Calculated properties

With r2SCAN+rVV10, we obtain for the (201) surface of BeGaAsTe [P2221] a surface formation energy of 0.74 J m-2.
Calculations on F on O's site in PaVO5 [Pnma] with the study of a defect in HSE06 (in r2SCAN+rVV10's lattice) yield a dopant donor level below the CBM (HSE06) of 1.19 eV, an E_A − E_VBM of the defect (HSE06) of 3.49 eV and a distance of the deepest charge transition level from the closer band edge, calculated with HSE06 of 1.19 eV.